Calculated properties

At the EV93 level, the Sb<sub>S</sub> defect (site 1 of 4) in Mo1 S2 Se2 Sn1 in P1 (1 in 12) shows a mean density of states in a window of roughly ±0.4 eV centred on E<sub>F</sub> of 0.326 states/eV per atom.

According to PET-OMat-S (machine-learned potential), Sr substituting for Ti in Heusler TiCo2Al in Fm-3m (1 in 8) has a substitution energy E<sub>sub</sub> of 4.63 eV.

At the HSE06 hybrid DFT level, MgCd4Se2Te3 in Cm shows a unit cell dimension a of 14.93 angstrom, a b lattice parameter of 4.511 angstrom and a unit-cell edge length c of 11.03 angstrom.

According to PET-OMAD-S (machine-learned potential), La3LuTe2SeS in Pm has a K<sub>0</sub> of 63 GPa.

At the r2SCAN meta-GGA level, the (001) surface of Fe3Pt2 in I4/mmm (9.2 Å film) shows a surface formation energy of 2.62 J/m^2.

According to PBEsol+SOC, the (0001) surface of V2Mo2Al3 in R-3m (18.4 Å film) has an E<sub>vac</sub> − E<sub>F</sub> of 4.39 eV.

According to PET-MAD-S 1.6 (machine-learned potential), the Br<sub>Cl</sub> defect (next to 5 Ag and 1 Na) in Ag2 Cl3 Na1 in I4/mmm (1 in 15) has a substitution energy E<sub>sub</sub> of 0.26 eV.

At the r2SCAN meta-GGA level, Ba3 Ca1 Mg1 in Cmcm shows a unit cell dimension a of 6.444 angstrom, a b lattice parameter of 25.02 angstrom, a unit-cell edge length c of 6.413 angstrom, a crystal density of 3.061 g/cm³, a mean distance to the closest neighbouring atom of 3.931 angstrom and a min. internuclear distance of 3.911 angstrom.

According to r2SCAN meta-GGA, the V<sub>Ir</sub><sup>0</sup> defect in Cr5 Ir1 in P4/mmm (24-atom cell) (remark: doubtful) has a mean density of states in a window of roughly ±0.4 eV centred on E<sub>F</sub> of 0.554 states/eV per atom, an electron spin polarization in an energy window around E<sub>F</sub> of 50.05 %, a net spin magnetisation per cell of 11.48 μB and a maximum spin magnetic moment on a single atom of 2.853 μB.

According to rev-vdW-DF2, Pb5 S3 Se2 in I4/mmm (remark: doubtful: the gap is so narrow that the bands may be inverted) has a conduction-band effective mass of 0.12 m₀.

According to MS-B86bl, the Pb<sub>In</sub> defect in NaCl-type indium monotelluride (1 in 16) has a mean density of states in a window of roughly ±0.4 eV centred on E<sub>F</sub> of 0.437 states/eV per atom.

According to DFT (PBEsol), N substituting for O (next to 2 Ge and 1 Pd) in a sheet of Pd2GeO6 (1 in 30) (remark: doubtful) has a VBM depth below vacuum of 7.73 eV.